First-principles data

NH₂/NH-terminated β-Si₃N₄(0001) (6.0 and 6.0 nm⁻², respectively), reaction N-Ta(NtBu)(NEt2)2* + N2H4 → N-Ta(NtBu)(NEt2)(NHNH2)* + HNEt2 (co-reactant's ligand exchange; following N-H* + Ta(NtBu)(NEt2)3 → N-Ta(NtBu)(NEt2)2* + HNEt2; the grafted Ta is bonded to one NH of the surface), 1.50 nm² cell / HSE06-D3(BJ)//r2SCAN+rVV10 / calculated initial band gap Eg of the thin slab with its surface states: 4.08 eV / highest occupied level of the slab relative to the vacuum level before the reaction: -4.87 eV / E_LUMO of the slab vs. vacuum (before the step): -0.79 eV / calculated band gap Eg of the thin slab with surface states at the transition-state geometry: 4.09 eV / calculated E_LUMO − E_HOMO of the thin slab after the step (surface states counted, any volatile product removed): 4.17 eV / vacuum-aligned highest occupied eigenvalue of the slab in the final state without any gas-phase product: -5.06 eV